formula, system, theory, remark, result
the gas-phase dissociative electron attachment e⁻ + SiHClI → SiClI + H⁻, -, CCSD(T)//ωB97X-D3(BJ), not checked against measurements, thermochemical onset at 0 K 1.33 eV
wurtzite GaN with Mg on 2.08% of the cation sites and O on 2.08% of the anion sites, "stress-free, one quasi-random Ga47MgN47O cell", DFT-LDA, not checked against measurements, stiffened longitudinal acoustic velocity along c 8.09 km s⁻¹